Computed values

KAsF<sub>6</sub> (0 0 1) surface (#12), 16.8 Å thin film
functional: r2SCAN+rVV10
specific surface energy: 0.13 J m⁻²

MgSc<sub>3</sub>Ru<sub>2</sub> (1 1 0) surface (#123), 4.5 Å thin film
functional: optPBE-vdW
remark: doubtful: it includes the strain energy of another functional's geometry
specific surface energy: 1.52 J m⁻²

NaCl-type ThC (0 0 1) surface, 13.2 Å thin film
functional: rMS-RPBEl
remark: doubtful: it includes the strain energy of another functional's geometry
specific surface energy: 0.85 J m⁻²

D022 WNi<sub>3</sub> (1 0 0) surface, 7.1 Å thin film
functional: mBEEF
remark: doubtful: it includes the strain energy of another functional's geometry
specific surface energy: 2.78 J m⁻²

PtFeO<sub>2</sub> (11-20) surface (#166), 8.3 Å thin film
functional: r2SCAN+rVV10
remark: doubtful: it includes the strain energy of another functional's geometry
specific surface energy: 1.52 J m⁻²

Ag<sub>2</sub>Cu<sub>7</sub>Al<sub>3</sub> (0 1 0) surface (#44), 16.6 Å thin film
functional: EAM (force field)
specific surface energy: 1.50 J m⁻²

FeSi-type PdGa (0 0 1) surface, 14.6 Å thin film
functional: DFT (PBEsol)
specific surface energy: 1.30 J m⁻²

CaLa<sub>2</sub>Pt<sub>2</sub> (1 0 0) surface (#127), 4.0 Å thin film
functional: r2SCAN+SOC
remark: doubtful: it includes the strain energy of another functional's geometry
specific surface energy: 0.97 J m⁻²

Al2Cu (P21/m), (010) surface, 8.4 Å film
functional: r2SCAN+D4
specific surface energy: 1.27 J m⁻²

YIrSi (0 1 0) surface (#62), 8.4 Å thin film
functional: r2SCAN+SOC
remark: doubtful: it includes the strain energy of another functional's geometry
specific surface energy: 1.78 J m⁻²

CaMgSb (1 0 0) surface (#139), 6.6 Å thin film
functional: HISS
remark: doubtful: it includes the strain energy of another functional's geometry
specific surface energy: 0.88 J m⁻²

hcp Al (10-11) surface, 10.9 Å thin film
functional: EAM (force field)
specific surface energy: 0.90 J m⁻²
measured: Al (Fm-3m): mean surface energy 1.14 J/m² (in ultra high vacuum or helium)

zinc-blende ZnPo (1 1 0) surface, 15.5 Å thin film
functional: r2SCAN+D3(BJ)-ATM+SOC
remark: doubtful: it includes the strain energy of another functional's geometry
specific surface energy: 0.34 J m⁻²

Zr<sub>3</sub>IrRh<sub>2</sub>Zn<sub>3</sub> (10-10) surface (#189), 12.6 Å thin film
functional: r2SCAN meta-GGA
specific surface energy: 1.93 J m⁻²

K2AgNiBr6 (R-3), (10-10) surface, 6.3 Å film
functional: HSE06 hybrid DFT
remark: doubtful: it includes the strain energy of another functional's geometry
specific surface energy: 0.09 J m⁻²

MoCr<sub>2</sub> (10-10) surface (#194), 8.2 Å thin film
functional: DFT (PBEsol)
specific surface energy: 3.27 J m⁻²